Formula; Case; Theory; Remark; Transition-state energy (relative to the separated reactants) [eV]; Activation barrier (from the adsorbed state) [eV]; Shift of the transition-state energy by the inhibitor (inhibited less uninhibited surface, each at its best site) [eV]; Reaction energy (from the separated reactants to the adsorbed products) [eV]; Reaction energy (from the separated reactants to the separated products) [eV]
a-HfO2 (6.7 OH/nm²); "reaction O-H* + HfCl4 → O-HfCl3* + HCl at a full inhibitor layer of dichlorodimethylsilane (bound by SiMe2Cl2 + H* → SiC2H6Cl* + HCl; 3.3 per nm²), less one molecule per cell,, A = 1.19 nm² per cell"; optB88-vdW//r2SCAN+rVV10; "not checked against measurements; one patch of a glass that a learned potential made"; -0.12; 0.98; 1.37; -0.44; -0.28